Within r2SCAN+rVV10, a surface O atom (bonded to 2 Al, and to Si of the adsorbate; 0.2 Å above the adsorbate-free surface's top heavy atom) beside intact adsorbed trisilylamine on bare alpha-Al2O3 (0001) (coverage 0.73 × 10¹⁴ cm⁻²) (remark: at best metastable, as a reacted form is lower) is found to have a shortest O-Al bond distance of 1.85 angstrom, a maximum bond distance r_max(O–Al) of 1.95 angstrom and a distance from surface O to the bonded Si atom of the adsorbate of 1.71 angstrom.